First-principles data

1. reaction Mo((CH₃)₃CN)2Cl₂* → Mo(CH₃C(CH₂)(CH₃)N)((CH₃)₃CN)Cl₂* + H* on Mo(110) precovered with 14.3 Al per nm², periodic surface cell of 1.75 square nanometres: r2SCAN+rVV10//rev-vdW-DF2 (remark: the same calculation in rev-vdW-DF2 missed its lab check on clean surfaces' barriers) energy of the transition state relative to the gas-phase reactant -2.02 eV
2. elementary step CH₃CH(CH₃)OH* → CH₃C(CH₃)OH* + H* on EtCp-covered Rh(111) (1.9 EtCp nm⁻²), periodic surface cell of 1.57 square nanometres: r2SCAN+rVV10//rev-vdW-DF2 (remark: the same calculation in rev-vdW-DF2 missed its lab check on clean surfaces' barriers; any barrier to entering the layer is left out; the slab's lower magnetic state isn't used) energy of the transition state relative to the gas-phase reactant 0.04 eV
3. elementary step HCOOH(ad) → HCOO(ad) + H(ad) on acac-modified Ru(10-15) (ligand density 1.8 nm⁻²), 1.69 nm² cell, acac: acetylacetonate: RPBE//rev-vdW-DF2 (remark: the barrier may be far too high, as the path may not begin at the reactant's lowest pose; any barrier to entering the layer is left out) energy of the transition state relative to the gas-phase reactant -0.06 eV
4. reaction Ru(acac)2(CO)2* → Ru(acac)(CO)2* + acac* on Al-terminated RuAl(100) precovered with 4.3 C2H5 per nm², 1.61 nm² cell, acac: acetylacetonate: r2SCAN+rVV10//rev-vdW-DF2 (remark: the same calculation in rev-vdW-DF2 missed its lab check on clean surfaces' barriers; any barrier to entering the layer is left out; only an estimate, as no saddle converged) energy of the transition state relative to the gas-phase reactant -1.03 eV
5. Ir(CH₂CHCH₂)₃* dissociation to Ir(CH₂CHCH₂)₂(CH₂CHCH)* + H* at the (111) surface of iridium: RPBE//rev-vdW-DF2 energy of the transition state relative to the gas-phase reactant 0.90 eV
6. the reaction CoCl2* → CoCl* + Cl* on Co/Si-terminated CoSi(100) precovered with 13.7 Si per nm², 1.17 nm² cell: rev-vdW-DF2 (remark: this method missed its lab check on clean surfaces' barriers; the saddle has no imaginary mode on a rigid slab) energy of the transition state relative to the gas-phase reactant -3.69 eV, energy of the transition state less that on the clean surface, both relative to the gas -0.36 eV
7. SiH₃Cl* → SiH₂Cl* + H* on Br-precovered, Si-terminated TaSi₂(10-12) (7.9 Br/nm²), periodic surface cell of 1.53 square nanometres: r2SCAN+rVV10//rev-vdW-DF2 (remark: the same calculation in rev-vdW-DF2 missed its lab check on clean surfaces' barriers; the layer has a lower arrangement that the search missed; the surface itself rearranges; may include a further rebuilding of the surface) energy of the transition state relative to the gas-phase reactant 0.83 eV
8. the reaction Co(CH2CHCH2)(CO)3* → Co(CH2CHCH)(CO)3* + H* on Si-terminated CoSi2(111) precovered with 8.1 Cl per nm², 1.49 nm² cell: rev-vdW-DF2 (remark: this method missed its lab check on clean surfaces' barriers; the barrier may be too high, as the path starts above the reactants' lowest state; the layer rearranges into a higher form than its reference, and a lower one may exist) energy of the transition state relative to the gas-phase reactant 1.59 eV